compound	system	method	remark	result
(001) face of silicon (2×1 structure, rest of the surface covered with H)	band of the Si-H stretch of SiH bonded to three Si (2 modes per cell) at the reacting site after the step Cl* + H* → HCl(g) (with one atom from each of two neighbouring top atoms that aren't dimerised (SiH-Cl and SiH-H); each site atom also has an outer H), 2.4 nm² cell	r²SCAN+rVV10	the product may have lower forms	mean length of the bonds involved in the stretch 1.493 Å; Cartesian harmonic force constant k coupling the two atoms along their bond 16.1 eV/Å²
amorphous SiO₂ surface with 4.1 OH groups per nm²	band of the O-H stretch of hydrogen-bonded OH bonded to Si (one mode per cell) at the reacting site after the step O-H* + SiPh(OMe)3 → O-SiPh(OMe)2* + MeOH, 1.5 nm² cell	r²SCAN+rVV10	one small patch, and a learned potential made the glass; the product may have lower forms	mean length of the bonds involved in the stretch 0.977 Å; Cartesian harmonic force constant k coupling the two atoms along their bond 42.0 eV/Å²; hydrogen-bonding distance r(H···O) 1.79 Å